| Crystal | Space group | Functional | Result |
|---|---|---|---|
| ScZrMnCo3 | R3m | r2SCAN | principal EFG component Vzz at the Co site -6.25 ×10²¹ V/m²; cobalt electric field gradient (EFG) asymmetry parameter 0.09; abs(CQ) for Co 63.5 MHz; highest zero-field quadrupole resonance frequency of the Co nuclei 13.6 MHz |
| SnHgEu | P6_3mc | r2SCAN | principal EFG component Vzz at the Eu site 1.13 ×10²¹ V/m²; europium electric field gradient (EFG) asymmetry parameter 0.00; abs(CQ) for Eu 24.7 MHz; highest zero-field quadrupole resonance frequency of the Eu nuclei 7.42 MHz; principal EFG component Vzz at the Sn site 1.06 ×10²¹ V/m²; tin electric field gradient (EFG) asymmetry parameter 0.00 |